First-principles data

BiSc$_6$Se$_2$S$_3$ (space group C2/m, No. 12) | r2SCAN | interband ε$_2$ at 3 eV: 6.5 | interband ε$_2$ at 5 eV: 6.6
Pt$_5$Cu$_2$Al (space group Pbam, No. 55) | r2SCAN | interband ε$_2$ at 0.5 eV: 112 | interband ε$_2$ at 0.75 eV: 89 | interband ε$_2$ at 1 eV: 68 | interband ε$_2$ at 1.25 eV: 45 | interband ε$_2$ at 1.5 eV: 32 | interband ε$_2$ at 2 eV: 20
TmCoSi$_2$ (space group Cmcm, No. 63) | r2SCAN | interband ε$_2$ at 0.5 eV: 43 | interband ε$_2$ at 0.75 eV: 33 | interband ε$_2$ at 1 eV: 21 | interband ε$_2$ at 1.25 eV: 16 | interband ε$_2$ at 1.5 eV: 15 | interband ε$_2$ at 2 eV: 10
Ta$_2$W$_2$Ru (space group I4/mmm, No. 139) | r2SCAN | interband ε$_2$ at 3 eV: 23 | interband ε$_2$ at 5 eV: 17
ScRuPdSn (space group F-43m) | r2SCAN | interband ε$_2$ at 3 eV: 12 | interband ε$_2$ at 5 eV: 10
Ca$_3$Pd$_4$Sn$_4$ (space group I-43m, No. 217) | r2SCAN | interband ε$_2$ at 3 eV: 8.7 | interband ε$_2$ at 5 eV: 5.3
Sc2Bi (space group P4/nmm) | r2SCAN | interband ε$_2$ at 0.5 eV: 31 | interband ε$_2$ at 0.75 eV: 19 | interband ε$_2$ at 1 eV: 17 | interband ε$_2$ at 1.25 eV: 15 | interband ε$_2$ at 1.5 eV: 18 | interband ε$_2$ at 2 eV: 11
BaSrCu10 (space group Pmmm) | r2SCAN | interband ε$_2$ at 0.5 eV: 99 | interband ε$_2$ at 0.75 eV: 53 | interband ε$_2$ at 1 eV: 29 | interband ε$_2$ at 1.25 eV: 19 | interband ε$_2$ at 1.5 eV: 13 | interband ε$_2$ at 2 eV: 9.7
Ti$_2$NbBi (space group P4/mmm, No. 123) | r2SCAN | interband ε$_2$ at 3 eV: 19 | interband ε$_2$ at 5 eV: 11
ScAu$_8$Zn$_4$ (space group I4/mmm, No. 139) | r2SCAN | interband ε$_2$ at 0.5 eV: 108 | interband ε$_2$ at 0.75 eV: 63 | interband ε$_2$ at 1 eV: 47 | interband ε$_2$ at 1.25 eV: 40 | interband ε$_2$ at 1.5 eV: 27 | interband ε$_2$ at 2 eV: 15
NiCuZn (space group Imm2) | r2SCAN | interband ε$_2$ at 3 eV: 9.8 | interband ε$_2$ at 5 eV: 7.5
ZnAlCr$_4$S$_8$ (space group F-43m, No. 216) | r2SCAN | interband ε$_2$ at 0.5 eV: 5.3 | interband ε$_2$ at 0.75 eV: 5.5 | interband ε$_2$ at 1 eV: 0.74 | interband ε$_2$ at 1.25 eV: 0.20 | interband ε$_2$ at 1.5 eV: 0.11 | interband ε$_2$ at 2 eV: 2.0
Fe2Si (space group P-62m) | r2SCAN | interband ε$_2$ at 0.5 eV: 40 | interband ε$_2$ at 0.75 eV: 36 | interband ε$_2$ at 1 eV: 43 | interband ε$_2$ at 1.25 eV: 43 | interband ε$_2$ at 1.5 eV: 32 | interband ε$_2$ at 2 eV: 25
La$_2$Ni$_2$SbP (space group P-6m2, No. 187) | r2SCAN | interband ε$_2$ at 3 eV: 8.7 | interband ε$_2$ at 5 eV: 8.8
ScRhSb (space group Pnma, No. 62) | r2SCAN | interband ε$_2$ at 3 eV: 13 | interband ε$_2$ at 5 eV: 8.1
PdSe$_2$S$_2$ (space group P-1, No. 2) | r2SCAN | interband ε$_2$ at 0.5 eV: 45 | interband ε$_2$ at 0.75 eV: 44 | interband ε$_2$ at 1 eV: 24 | interband ε$_2$ at 1.25 eV: 14 | interband ε$_2$ at 1.5 eV: 13 | interband ε$_2$ at 2 eV: 8.6
EuMoF$_6$ (space group R-3, No. 148) | r²SCAN+U | interband ε$_2$ at 0.5 eV: 3.4 | interband ε$_2$ at 0.75 eV: 0.56 | interband ε$_2$ at 1 eV: 0.24 | interband ε$_2$ at 1.25 eV: 0.01 | interband ε$_2$ at 1.5 eV: 0.06 | interband ε$_2$ at 2 eV: 0.00
ZrNbMo (space group Imma) | r2SCAN | interband ε$_2$ at 0.5 eV: 89 | interband ε$_2$ at 0.75 eV: 56 | interband ε$_2$ at 1 eV: 41 | interband ε$_2$ at 1.25 eV: 38 | interband ε$_2$ at 1.5 eV: 39 | interband ε$_2$ at 2 eV: 38
Hf2IrPt5 (space group Pbam) | r2SCAN | interband ε$_2$ at 3 eV: 30 | interband ε$_2$ at 5 eV: 12
B4TiY (space group P6/mmm) | r2SCAN | interband ε$_2$ at 0.5 eV: 11 | interband ε$_2$ at 0.75 eV: 2.7 | interband ε$_2$ at 1 eV: 4.9 | interband ε$_2$ at 1.25 eV: 9.5 | interband ε$_2$ at 1.5 eV: 12 | interband ε$_2$ at 2 eV: 14
Sc5Cu2 (space group C2/c) | r2SCAN | interband ε$_2$ at 0.5 eV: 40 | interband ε$_2$ at 0.75 eV: 36 | interband ε$_2$ at 1 eV: 35 | interband ε$_2$ at 1.25 eV: 31 | interband ε$_2$ at 1.5 eV: 25 | interband ε$_2$ at 2 eV: 18
Pt2RhGe (space group P4/mmm) | r2SCAN | interband ε$_2$ at 3 eV: 26 | interband ε$_2$ at 5 eV: 8.2
NbPd$_9$In$_2$ (space group P4/mmm, No. 123) | r2SCAN | interband ε$_2$ at 3 eV: 16 | interband ε$_2$ at 5 eV: 6.0
LiBa$_2$Ag$_3$Sb$_4$ (space group P-4m2, No. 115) | r²SCAN+rVV10 | interband ε$_2$ at 3 eV: 13 | interband ε$_2$ at 5 eV: 6.8